Simulation summary

Crystal, Case, Method, Remark, Result
the reaction CH3CH2I* → CH2CH2I* + H* on Mo(110) precovered with 5.3 I per nm², 1.12 nm² cell, harmonic transition-state theory on rev-vdW-DF2, "this method missed its lab check on clean surfaces' barriers; the barrier may be too high, as the path starts above the reactants' lowest state; the saddle is mainly another motion than the bond's breaking; further bonds break past the saddle", log10 of the forward rate coefficient in s⁻¹ at 200 °C 7.8; log10 of the forward rate coefficient in s⁻¹ at 300 °C 8.6; log10 of the forward rate coefficient in s⁻¹ at 400 °C 9.2
reaction IrCp(CO)2* → IrCp(CO)* + CO* on Ir(111) precovered with 7.4 O per nm², slab area 1.61 × 10⁻¹⁴ cm² per cell, harmonic transition-state theory on r²SCAN+rVV10//rev-vdW-DF2, "the same calculation in rev-vdW-DF2 missed its lab check on clean surfaces' barriers; may be too fast, as any rise to the separated fragments isn't counted", log10 of the forward rate coefficient in s⁻¹ at 200 °C 11.9; log10 of the forward rate coefficient in s⁻¹ at 300 °C 12.0; log10 of the forward rate coefficient in s⁻¹ at 400 °C 12.0; log10 of the unblocked reaction probability per gas-surface encounter at 300 °C (no blocking by the layer) 0.0
HCOOH* to HCO* + OH* conversion on an acac-precovered Rh(111) surface (1.3 acac per nm²), "1.57 nm² cell, acac: acetylacetonate", harmonic transition-state theory on optB88-vdW//rev-vdW-DF2, "the same calculation in rev-vdW-DF2 missed its lab check on clean surfaces' barriers; the barrier may be too high, as the path starts above the reactants' lowest state", "log10 of the forward rate coefficient in s⁻¹ at 200 °C 6.4; log10 of the forward rate coefficient in s⁻¹ at 300 °C 7.5; log10 of the forward rate coefficient in s⁻¹ at 400 °C 8.2; log10(k_rev/s⁻¹) at 300 °C, per site at unit coverages 7.3"
step NH3* → NH2* + H* on DMPD-precovered Ru(10-15) (1.2 DMPD/nm²), "1.69 nm² cell, dmpd: 2,4-dimethylpentadienyl", harmonic transition-state theory on rev-vdW-DF2, this method missed its lab check on clean surfaces' barriers, "log10 of the forward rate coefficient in s⁻¹ at 200 °C 4.8; log10 of the forward rate coefficient in s⁻¹ at 300 °C 6.1; log10 of the forward rate coefficient in s⁻¹ at 400 °C 7.0; log10(k_rev/s⁻¹) at 300 °C, per site at unit coverages 1.1"